1. substrate-free ZrO2 film with a thickness of 6 cation layers, cut parallel to the (001) plane of the polar Pca21 crystal, polar axis along c, NH substituted for O, 2 per face per 27 Å² cell, face polarity as cut: one-shot HSE06 on r²SCAN+rVV10 orbitals and geometries (remark: not checked against measurements; the film left that phase as it relaxed, and what it became depends on the search; sensitive to the arrangement of H; the k-mesh can miss a band edge) depth of the conduction band minimum below the vacuum level of the positive polar face 1.16 eV, depth of the conduction band minimum below the vacuum level of the negative polar face 1.16 eV
2. clean Nb(110) single-crystal surface, ordered monolayer of the carboxylic acid C19H38O2 (R-COOH → RCOO* + ½ H2, R = octadecyl), areal density 4.34 nm⁻², 1-molecule supercell: BEEF-vdW on rev-vdW-DF2 geometries (remark: not checked against measurements) work function of the unfunctionalized surface 4.68 eV
3. a-In-Hf-O (In:Hf = 5:1) containing an H_i defect, q = +1, H attached to an O that binds Hf at 2.17 Å, In at 2.20 Å and In at 2.26 Å, with the second-nearest O 1.42 Å from H: r2SCAN (remark: a learned potential made the glass; this method's wavenumbers just missed their lab check) O-H stretching mode frequency (harmonic) 2189 1/cm, d(O–H) 1.046 Å, Bader charge of H 0.63 e
4. rutile MgF2 (P42/mnm), C on Mg's site, with the pure elements as reservoirs: r²SCAN with HSE06 band edges (remark: not checked against measurements) defect formation energy with EF halfway between the VBM and CBM 13.10 eV, favored charge state for the Fermi level at the gap center 0.00 e
5. a-Ga-Zn-O (cation ratio Ga:Zn = 1:5), Zn atom (bonded to 5 O; 3.84 Å from the defect) at an O vacancy (charge +2; the missing O was bonded to 1 Ga and 3 Zn; nearest metals Zn at 1.8 Å, Zn at 2.1 Å, Zn at 2.3 Å, Ga at 2.5 Å and Zn at 3.2 Å): HSE06 on r²SCAN geometries (remark: such values missed their lab check; a learned potential made the glass) C_Q(⁶⁷Zn) 12.0 MHz
6. Si-containing Σ = 17 (530)[001] symmetrical tilt boundary in BCC W, interstitial solute, 1.14×10¹⁴ atoms/cm²: PBEsol + Landauer transport (remark: the same calculation in r2SCAN missed its lab check on pure metals' clean boundaries; may not be converged) ΔRA relative to the clean boundary -0.070 fΩ m², resistance–area product (RA) 1.32 fΩ m², average probability of electron reflection 55.0 %, Landauer conductance per unit area 0.4158 ×10¹⁵ S/m²
7. the reaction Rh(cod)(Cp)* → Rh(cyclo[CCH2CH2CHCHCH2CH2CH])(Cp)* + H* on Rh(211) precovered with 11.2 H per nm², 1.78 nm² cell, cod: 1,5-cyclooctadiene: rev-vdW-DF2 (remark: the barrier may be too high, as the path starts above the reactants' lowest state) C-H bond length in the transition state (breaking bond) 1.55 Å, ν‡ (magnitude of the imaginary frequency, fixed slab) 769 1/cm, net Bader charge of the adsorbate at the transition state -0.10 e, ΔE_ZPE‡ for the forward reaction -0.23 eV
8. hydroxylated β-Ga2O3(010) surface with 5.8 terminal and 5.8 bridging OH groups per nm², surface O atom (bonded to 2 Ga, and to Zr of the adsorbate; 1.6 Å below the adsorbate-free surface's top heavy atom) beside the adsorbed product of the step O-H* + ZrCp(NMe2)3 → O-Zr(C5H5)(NMe2)2* + HNMe2, at a coverage of 0.73/nm²: r²SCAN on r²SCAN+rVV10 geometries (remark: the product may have lower forms) net Bader charge of the oxygen atom in the ground state -1.30 e, Bader charge of O with the core hole (hole charge included) -0.79 e
9. reaction Ru(dmbd)(CO)3* → Ru(CO)3* + dmbd* on Ru(10-15) precovered with 5.9 CO per nm², 1.69 nm² cell, dmbd: 2,3-dimethylbutadiene: harmonic transition-state theory on RPBE//rev-vdW-DF2 (remark: no saddle was found on the path; may be too fast, as any rise to the separated fragments isn't counted) log10 k_fwd (s⁻¹) at 200 °C 6.8, log10 k_fwd (s⁻¹) at 300 °C 8.2, log10 k_fwd (s⁻¹) at 400 °C 9.3
10. Mo(PF3) adsorbed on Mo/N-terminated β-Mo2N(001): r²SCAN+rVV10//rev-vdW-DF2 (remark: the same calculation in rev-vdW-DF2 missed its lab check) reaction energy to form it from solid molybdenum and gaseous HF, PH3 and H2 -1.35 eV
11. α-cristobalite SiO2(101) with 4.9 single silanols per nm², band of the O-H stretch of OH bonded to Si (the lower in wavenumber of 2 such; one mode per cell) at the reacting site after the step Zn-O-H* + HfCl4 → Zn-O-HfCl3* + HCl (earlier: ZnMe2 binds at O-H and loses Me as CH4, then H2O replaces the grafted group's Me with OH, releasing CH4), 1.6 nm² cell: r²SCAN+rVV10 (remark: not checked against measurements; the product may have lower forms) IR intensity per cell with the field normal to the surface 60 km/mol
12. a-In-Ga-O (cation ratio In:Ga = 1:5), O atom (of a hydroxyl; neighbours Ga at 1.93 Å (which has 4 O), In at 2.16 Å (6 O); H at 0.979 Å; 0.98 Å from the defect) at interstitial H (charge -1; as a hydroxyl; nearest metals In at 2.5 Å, Ga at 2.6 Å, Ga at 2.6 Å, In at 3.0 Å and Ga at 3.2 Å): r²SCAN ΔSCF (remark: a learned potential made the glass; metals trap two of the electrons, and in HSE06 such forms are almost never as stable as charge +1; without the cell's charged background, about 0.2 eV higher per unit of positive charge) O 1s BE shift vs. mean O BE of the defect-free film 0.87 eV
13. single N atom inserted into amorphous Ir45Ta55, one supercell, lowest-energy site, neighbors Ta 2.08, Ta 2.12, Ta 2.18, Ta 2.23, Ta 2.31, Ta 2.48 Å: r2SCAN (remark: a learned potential made the glass) lowest of the three N vibrational frequencies with host atoms fixed 348 1/cm, rigid-host ν_vib(N) for the middle of the three modes 519 1/cm, highest of the three N vibrational frequencies with host atoms fixed 595 1/cm
14. gaseous In(CH2SiMe3)Cl2, name: dichloro(trimethylsilylmethyl)indium: binary-encounter-Bethe (BEB) theory on G0W0 levels//ωB97X-D3(BJ) (remark: not checked against measurements) total electron impact ionisation cross-section at 100 eV 25.5 Å², total electron impact ionisation cross-section at 200 eV 20.0 Å², total electron impact ionisation cross-section at 500 eV 11.7 Å², total electron impact ionisation cross-section at 1000 eV 7.09 Å²
15. SiF3-Si(SiH3)2GeH3/OH⁻ etch reaction (SiGe cluster model, Si-Si bond breaking, aqueous), 1 M etchant, 3 more waters treated explicitly, associative channel: LC-ωPBE-D3(BJ)/SMD//B3LYP-D4 (remark: this method missed its lab check) overall free-energy barrier ΔG‡ (25 °C, largest climb from the reactants or any earlier minimum) 69.4 kJ/mol, log10(k_Eyring/s⁻¹) per bond at 25 °C with 1 mol/L etchant 0.6
16. MgZn7Se8 (F-43m), Sn on Zn's site, an ordered alloy, on the 4b site with 4 Se neighbours at a mean 2.47 Å: r2SCAN unpaired-electron count n_unp at a net charge of +2 0.0, unpaired-electron count n_unp at a net charge of +1 1, unpaired-electron count n_unp at a net charge of 0 0.0, m_loc(Sn), q = +1, PAW-sphere projection 0.17 μ_B